Computed values

Crystal, Symmetry, Theory, Remark, Result
cubic perovskite cesium cadmium chloride, -, CHGNet 0.3.0 (machine-learned potential), without LO-TO splitting, top zone-centre optical mode 198 1/cm
NbTaZrHfGe2, "C2/c, #15", r2SCAN, -, D_calc 10.34 g/cc; mean NN distance 2.765 angstrom; lattice constant a 5.457 angstrom; cell length b 14.86 angstrom; unit cell dimension c 5.457 angstrom; lattice parameter β (conventional cell) 90.92 degrees